First-principles data

EAM (force field) run on Al4CuAgNi (space group Pm, #6) (remark: doubtful: it relaxed to a cell whose proportions differ from the given one's by over 8%) finished: transverse sound velocity vt of the polycrystalline aggregate = 2.683 km/s, Debye temperature (elastic) = 361.4 K
r²SCAN run on SnZnPd2La2 (space group Pmc21, #26) finished: transverse sound velocity vt of the polycrystalline aggregate = 1.468 km/s, Debye temperature (elastic) = 173.4 K
SevenNet-0+D3(BJ) (machine-learned potential) run on KRbAl2As2O (space group P-1) finished: transverse sound velocity vt of the polycrystalline aggregate = 1.937 km/s, Debye temperature (elastic) = 224.8 K
GGA-PBEsol run on Ga5FeRu4 (space group P4/mmm, #123) finished: transverse sound velocity vt of the polycrystalline aggregate = 3.021 km/s, Debye temperature (elastic) = 426.4 K
GGA-PBEsol run on NiPtCo2Fe2 (space group P-3m1, #164) finished: transverse sound velocity vt of the polycrystalline aggregate = 2.637 km/s, Debye temperature (elastic) = 389.2 K
MACE-MPA-0 (machine-learned potential) run on BiCdSr2Sb (space group Cmc21, #36) finished: transverse sound velocity vt of the polycrystalline aggregate = 1.597 km/s, Debye temperature (elastic) = 162.5 K
GGA-PBEsol run on Na10AsPO8Te2 (space group P-4m2, #115) finished: transverse sound velocity vt of the polycrystalline aggregate = 2.349 km/s, Debye temperature (elastic) = 290.2 K
SevenNet-l3i5 (machine-learned potential) run on Ba3FeTaNbO9 (space group P3m1) finished: transverse sound velocity vt of the polycrystalline aggregate = 2.375 km/s, Debye temperature (elastic) = 327.6 K
GGA-PBEsol run on IrCo2Pt (space group P4/nmm) finished: transverse sound velocity vt of the polycrystalline aggregate = 2.778 km/s, Debye temperature (elastic) = 396.6 K
PET-OMat-S (machine-learned potential) run on Au3Ag5Rh (space group Imm2, #44) finished: transverse sound velocity vt of the polycrystalline aggregate = 1.489 km/s, Debye temperature (elastic) = 193.3 K
PET-OMat-S (machine-learned potential) run on ordered In2Al0.5Ga1.5NAs3 (space group Cm, #8) finished: transverse sound velocity vt of the polycrystalline aggregate = 2.553 km/s, Debye temperature (elastic) = 298.9 K
MACE-MPA-0 (machine-learned potential) run on Ni2Cu2Pd4Mn (space group Imm2, #44) finished: transverse sound velocity vt of the polycrystalline aggregate = 2.510 km/s, Debye temperature (elastic) = 350.8 K
PET-MAD-S 1.6 (machine-learned potential) run on Pd2Si5GeP4 (space group P1) finished: transverse sound velocity vt of the polycrystalline aggregate = 3.744 km/s, Debye temperature (elastic) = 477.4 K
MACE-MPA-0 (machine-learned potential) run on VFe2Pd4Pt2 (space group C2/m) finished: transverse sound velocity vt of the polycrystalline aggregate = 2.457 km/s, Debye temperature (elastic) = 335.8 K
GGA-PBEsol run on SnNi6Sr2 (space group C2/m, #12) finished: transverse sound velocity vt of the polycrystalline aggregate = 2.127 km/s, Debye temperature (elastic) = 280.7 K
PET-OMat-S (machine-learned potential) run on NbTa3TiC4 (space group Cm, #8) finished: transverse sound velocity vt of the polycrystalline aggregate = 3.658 km/s, Debye temperature (elastic) = 524.1 K
GGA-PBEsol run on GaHg2AgSe3S (space group Cm, #8) finished: transverse sound velocity vt of the polycrystalline aggregate = 1.557 km/s, Debye temperature (elastic) = 177.0 K
SevenNet-l3i5 (machine-learned potential) run on AuAg3Zr8Hf4 (space group I4/mmm, #139) finished: transverse sound velocity vt of the polycrystalline aggregate = 1.712 km/s, Debye temperature (elastic) = 206.4 K
MACE-MPA-0 (machine-learned potential) run on RhNi5MnTa (space group Pmmm, #47) finished: transverse sound velocity vt of the polycrystalline aggregate = 3.094 km/s, Debye temperature (elastic) = 443.5 K
MACE-MPA-0 (machine-learned potential) run on PdPtSi4 (space group Fdd2) finished: transverse sound velocity vt of the polycrystalline aggregate = 2.786 km/s, Debye temperature (elastic) = 368.2 K
PET-OMat-S (machine-learned potential) run on Nb8SnAu3C4 (space group Imm2) finished: transverse sound velocity vt of the polycrystalline aggregate = 2.686 km/s, Debye temperature (elastic) = 358.8 K
PET-MAD-S 1.6 (machine-learned potential) run on Pb3SnNb2 (space group Fdd2, #43) finished: transverse sound velocity vt of the polycrystalline aggregate = 2.067 km/s, Debye temperature (elastic) = 238.0 K
GGA-PBEsol run on Ni2CuSn (space group Pmmm) finished: transverse sound velocity vt of the polycrystalline aggregate = 2.510 km/s, Debye temperature (elastic) = 358.4 K
Stillinger-Weber (force field) run on ordered HgS0.75Te0.125Se0.125 (space group Cm, #8) finished: transverse sound velocity vt of the polycrystalline aggregate = 1.662 km/s, Debye temperature (elastic) = 186.6 K